First-principles data

HSE06 gives CoAsP (P2_1/c) a theoretical band gap of 0.60 eV.
PBEsol gives Mn4Co6SiGe (Amm2) a magnetic moment of 1.50 μB/atom.